Computed values

Compound & Space group & Case & Functional & Remark & Result \\
\hline
intermetallic Ni$_{2}$Al$_{3}$ & P-3m1 & Au dissolved, element-rich limits at μ$_{i}$ = μ$_{i}$(pure element) or where a vacancy formation energy reaches zero, other compounds neglected & optB86b-vdW on r²SCAN geometries & the same calculation in r2SCAN missed its lab check; this route is in doubt & activation energy for Ni-vacancy-mediated diffusion at equilibrium under Ni-rich conditions, referenced to the most stable site 5.23 eV; equilibrium activation energy Q for diffusion via Al vacancies in the Ni-rich limit, measured from its lowest-energy site 2.70 eV; equilibrium activation energy Q for diffusion via Ni vacancies in the Al-rich limit, measured from its lowest-energy site 2.93 eV; activation energy for Al-vacancy-mediated diffusion at equilibrium under Al-rich conditions, referenced to the most stable site 5.54 eV \\
fluorinated monoclinic HfO2(-111), with 18.3 F per nm² & - & surface O atom (bonded to 3 Hf; 3.3 Å below the adsorbate-free surface's top heavy atom; one of 2 alike) beside intact adsorbed SiMe3(OMe), coverage 0.76 per nm² & PBEsol ΔSCF on r²SCAN+rVV10 geometries & its lab check passed, but had no case like this; the surface is metastable, as it has a lower form; a bond of the surface opens & O 1s core-level binding energy (CLBE, from the surface's pre-adsorption vacuum level, aligned to one measured peak) 537.40 eV; binding energy offset of the oxygen 1s photoemission peak from the substrate's own peak -0.43 eV \\
Ta(110) (clean surface) & - & surface Ta atom (bonded to 2 H and 10 Ta; level with the adsorbate-free surface's top heavy atom; one of 2 alike) beside reacted GeH4 (split into GeH (on Ta) and 3 × H (on Ta)), coverage 0.81 × 10¹⁴ cm⁻² & r²SCAN on r²SCAN+rVV10 geometries & other products may be lower & net Bader charge of the tantalum atom in the ground state 0.32 e; Q$_{Bader}$ of Ta (final state, incl. core-hole charge) -0.39 e; spread of the Ta 4f7/2 initial-state shifts across like atoms (highest minus lowest) 0.11 eV \\
ZnInGaO$_{4}$ (zinc indium gallium oxide) & R3m & As substitutional on O, ordered structure, O site coordinated by 1 Ga and 3 Zn, neutral charge state, 1 unpaired electron, defect concentration 1×10²⁰ cm⁻³ & r²SCAN + T-matrix and Boltzmann transport & this method missed its lab check; leaves out scattering by the defect's spin or reorientation; the real, disordered material conducts heat much less well & mean defect scattering rate of 0.5 THz phonons 0.24 ns⁻¹; mean defect scattering rate of 1 THz phonons 7.0 ns⁻¹; mean defect scattering rate of 1.5 THz phonons 130 ns⁻¹; mean defect scattering rate of 2 THz phonons 200 ns⁻¹; mean defect scattering rate of 3 THz phonons 95 ns⁻¹; mean defect scattering rate of 4 THz phonons 88 ns⁻¹ \\
4H-SiC & - & N–Mg defect pair ($\mathrm{N_{C}}$–$\mathrm{Mg_{Si}}$), 4H polytype, charge 0, spin 1/2, on the hexagonal site of C and the quasi-cubic site of Si, about C1 symmetry, nucleus: C with 3 Si at 1.82 to 1.83 Å and 1 Mg at 2.08 Å, 3.4 Å from the atom with the most spin & HSE06 & - & isotropic ¹³C hyperfine coupling constant 8.26 MHz; dipolar ¹³C hyperfine coupling constant T (A∥ = a$_{iso}$ + 2T) 4.98 MHz; spin-up minus spin-down electron count in the atom's Voronoi cell 0.047 electrons; integrated s spin density inside the atomic PAW sphere 0.002 electrons; PAW-sphere p spin population of the atom 0.026 electrons \\
am-Ga$_{2}$O$_{3}$ & - & O atom (bonded to 3 Ga; 3.86 Å from the defect) at an O vacancy holding two H (charge 0; as two H on metals; the missing O was bonded to 3 Ga; nearest metals Ga at 1.7 Å, Ga at 2.1 Å, Ga at 2.9 Å, Ga at 3.2 Å and Ga at 3.5 Å) & LAK on r²SCAN geometries & such values missed their lab check; a learned potential made the glass & ¹⁷O quadrupolar coupling constant C_Q 4.87 MHz \\
otherwise H-covered Si(110) & - & band of the symmetric Ge-H stretch of GeH3 bonded to Ge (mixed with the symmetric Ge-H stretch of GeH3 bonded to Si; one mode per cell) at the reacting site after the step Ge2H6(g) → GeH3* + GeH3* (at two bonded surface atoms (bare Si and bare Ge)), 1.3 nm² cell & r²SCAN+rVV10 & the product may have lower forms & average length of the stretching bonds 1.531 Å; Cartesian force constant of the bonded pair projected onto the bond axis 15.6 eV/Å²; participation of the named motion in the band 76 % \\
migration of magnesium in the plane of the coincidence interface between Cu(111) and the N-terminated (111) face of TiN & - & domain-matched at 4:3 surface unit cells, 30° twist, TiN carrying strains of -2.4% and -2.4% & r2SCAN & this method missed its lab check; an idealized interface & substitutional Mg energy relative to the most stable Mg site there 0.00 eV; E(Mg_Cu + V_Cu pair) − E(most stable Mg state there) 0.04 eV \\